{"compound": "tetragonal Li2NiMnO4", "space_group": "I-4m2", "method": "r2SCAN+U", "harmonic volumetric heat capacity at 298 K (r2SCAN+U) [MJ/(m³·K)]": 3.75}
{"compound": "hexagonal LiHfSn", "space_group": "P63/mmc", "method": "r2SCAN", "formation energy [eV/atom]": -0.39}
{"compound": "monoclinic TiS3", "space_group": "P21/m", "method": "an independent-particle absorption spectrum (r2SCAN+D4, shifted to HSE06's gap)", "independent-particle electronic dielectric constant": 9.52, "long-wavelength birefringence in the independent-particle approximation": 0.442, "n(0) (IPA)": 3.09, "theoretical energy of the absorption threshold above the fundamental gap [eV]": 0.57}
{"compound": "post-perovskite CaRhO3", "method": "PBEsol", "formation energy [eV/atom]": -1.79}
{"compound": "hexagonal YMgSnH", "space_group": "P-6m2", "method": "r2SCAN", "net spin moment [Bohr magnetons per atom]": 0.00}
{"compound": "ullmannite-type IrSbSe", "space_group": "P213", "system": "temperature: 300", "method": "PBEsol", "largest principal value of the PBEsol BTE lattice thermal conductivity tensor at 300 K [W m⁻¹ K⁻¹]": 19.16, "phonon thermal conductivity κph in the direction where it is lowest, from the Boltzmann equation with the PBEsol functional at 300 K [W m⁻¹ K⁻¹]": 19.16, "lattice thermal conductivity anisotropy κ_max/κ_min at 300 K (PBEsol, BTE)": 1.00, "average lattice thermal conductivity of the isotopically pure crystal at 300 K (BTE, PBEsol) [W m⁻¹ K⁻¹]": 19.51, "PBEsol-BTE average phonon linewidth normalized by frequency at 300 K [%]": 0.3, "thermal-conductivity-weighted median phonon mean free path Λ50 at 300 K (Boltzmann transport, PBEsol) [nm]": 174.1}
{"compound": "tetragonal Ga6Ge2SiS3", "space_group": "I-42d", "method": "evGW0 from r2SCAN", "evGW0 direct band gap [eV]": 1.94}
{"compound": "Tl4(I2)(IO3)2I2", "space_group": "P-1", "method": "the Bethe-Salpeter equation (on r2SCAN's bands)", "S1 exciton binding energy (BSE) [eV]": 0.878, "energy spacing from the lowest singlet exciton (S1) to the first nondark one [meV]": 593, "singlet–triplet energy gap ΔEST [meV]": 507.1}
{"compound": "monoclinic PdPtSeBr2", "space_group": "Cm", "method": "r2SCAN+rVV10", "mean atomic volume [A^3/atom]": 24.2}
{"compound": "Lu3Sc2Ga3O12 garnet", "method": "r2SCAN", "electronic dielectric constant": 3.95, "lowest optical phonon frequency ω_opt(Γ) [1/cm]": 75, "highest zone-centre vibrational frequency including the LO shift [1/cm]": 749, "mean polar phonon frequency [1/cm]": 172}
{"compound": "ThAsSe", "space_group": "I4/mmm", "method": "r2SCAN+rVV10", "net spin moment [Bohr magnetons per atom]": 0.00}
{"compound": "orthorhombic Lu5Re2C7", "space_group": "Cmmm", "method": "PBEsol, at 300 K with vibrations", "PBEsol volume at 300 K including vibrational effects [A^3/atom]": 13.09}